layered hexagonal (held flat) GaN with Ca on 16.7% of the cation sites and Si on 16.7% of the cation sites, clamped to the wurtzite phase's (0001) plane at -2% biaxial strain, one quasi-random Ga32Ca8Si8N48 cell by LDA (remark: not checked against measurements) -> lattice constant a 3.143 Å, c 5.691 Å
Zr(CH3CH(CH2)CH3)Br3* -> ZrBr3* + CH3CH(CH2)CH3* on D023-ZrAl3(110), Al terminated by harmonic transition-state theory on RPBE//rev-vdW-DF2 -> 200 °C forward rate constant, log10(k/s⁻¹) 9.9, 300 °C forward rate constant, log10(k/s⁻¹) 10.5, 400 °C forward rate constant, log10(k/s⁻¹) 11.0, log10 of the reverse rate constant in s⁻¹ at 300 °C, per site at unit coverages 9.0
Zn–acac bond cleavage (Zn(acac)* → Zn* + acac*) on the Pt(111) facet, acac: acetylacetonate by optB88-vdW//rev-vdW-DF2 (remark: the same calculation in rev-vdW-DF2 missed its lab check) -> reaction barrier measured from the adsorbed reactant 1.06 eV
vitreous CaMgSi2O6, reaction Si-O + HF → Si-F + H-O of one molecule with one Si-O bond, at one 1.62 Å bond of the attacked SiO4 unit, selected for low transition-state energy, the leaving O bound to 1 Si and 2 Mg at 110° and 120° from the bond by transition-state theory on r2SCAN+rVV10 (remark: not checked against measurements; a learned potential made the glass; other bonds change too; may be several orders of magnitude too high; the search is unsure in glasses with a metal; the highest of 2 saddles; the attacked bond doesn't fully break; no tunnelling or back reaction) -> log10 per-bond rate (s⁻¹, equilibrated with 1 bar of gas, 25 °C) 11.5
orthorhombic Hf0.5Zr0.5O2(100) on amorphous SiO2, Zr atom (bonded to 6 O at 1.98 to 2.41 Å; 7.3 Å from the defect's centre; 1.5 Å into the orthorhombic Hf0.5Zr0.5O2 from the interface) at an O vacancy with added H (charge +3; 1.4 Å into the amorphous SiO2 from the interface) in a stack by r2SCAN ΔSCF on HSE06 geometries (remark: atoms' shifts narrowly missed their lab check; one small model of the interface; the alloy is an ordered stand-in; includes a wider rearrangement of the stack; atoms move off their sites; the passivant doesn't stay bonded at the defect) -> Zr 3d core-level shift relative to the same atom in the defect-free structure 0.58 eV
F⁻-induced Si–Si bond scission in the silicon model cluster Si(SiH3)F2–SiH3 in water, 1 extra explicit H2O, etchant concentration 1 mol/L, stepwise via adduct by r2SCAN-D4/SMD//B3LYP-D4 (remark: this method missed its lab check; the change with temperature is unreliable; rough, as its top isn't a saddle; with so few waters the barrier may be far off) -> log10 of the pseudo-first-order Eyring rate constant per bond in s⁻¹ at 80 °C and 1 mol/L etchant 3.3
hydroxylated β-Ga2O3(010) surface (5.8 terminal OH nm⁻², 5.8 bridging OH nm⁻²), reaction OH* + phenol → OPh* + H2O (surface group's replacement), 1.37 nm² surface cell by RPBE//r2SCAN+rVV10 (remark: not checked against measurements; the barrier may be largely the molecule's release from another site) -> transition-state energy relative to the adsorbed state 0.62 eV, transition-state energy relative to the separated reactants 0.71 eV, reverse activation barrier measured from the adsorbed final state 0.09 eV, energetic span δE, max(E_j − E_i) with state j after state i, desorption included 0.71 eV
surface reaction CH3CH(CH3)OH* → CH3C(CH3)OH* + H* over Ru(0001) in the presence of 2.5 adsorbed acac groups per nm², 1.59 nm² cell, acac: acetylacetonate by rev-vdW-DF2 (remark: this method missed its lab check on clean surfaces' barriers; the barrier may be too high, as the path starts above the reactants' lowest state; the clean surface's cell may differ in width) -> transition-state destabilisation relative to the clean surface, both energies referenced to the gas (positive = less stable) 0.69 eV
dimer-reconstructed Si(100)-(2×1) surface with each dimer atom capped by one I, etch step (*Si)2(*SiI)SiI + I(g) → Si-I-Si, with the radical bridging the two atoms whose bond has parted (I• breaking the Si-Si back bond), 1.18 nm² surface cell by rev-vdW-DF2//r2SCAN+rVV10 (remark: r2SCAN+rVV10 missed its lab check on barriers; a higher saddle may lie on the way; a lower path may exist; includes the strain of a crowded layer; its electronic state is in doubt; semilocal DFT tends to lower or remove radicals' barriers; the saddle may be that of another motion) -> ΔE‡ relative to the adsorbed state 1.34 eV, reverse activation barrier relative to an intermediate 0.09 eV, E_a,overall (largest rise from any state to a later one) 1.34 eV
zirconium silicate (I4_1/amd), complex formed by a nitrogen atom occupying an oxygen lattice site and a phosphorus atom occupying a silicon lattice site, charge +1, spin 1/2, about Cs symmetry, nucleus: O with 1 P at 1.54 Å and 2 Zr at 2.24 to 2.37 Å, 2.65 Å from the atom with the most spin, mean of 2 alike by HSE06 -> local p-channel spin population (PAW-sphere projection) 0.024 electrons
hydroxylated α-cristobalite SiO2(101) (single silanols, 4.9 OH/nm²), reaction O-Pd(acac)* + N2H4 → O-Pd(NHNH2)* + Hacac (co-reactant's ligand exchange; following O-H* + Pd(acac)2 → O-Pd(acac)* + Hacac; the grafted Pd is bonded to one O and one OH of the surface), 1.63 nm² supercell by r2SCAN+rVV10 -> newly formed Pd–N bond distance in the final state 1.87 Å
an O vacancy near the interface of amorphous SiO2 on monolayer MoS2, 5.5 Å into the amorphous SiO2 from interface 2, at a site bonded to 2 Si by HSE06+D3(BJ) (remark: one site in one model; this method missed its lab check) -> isotropic 29Si hyperfine parameter at the most spin-polarized atom in charge state +1 -1186.5 MHz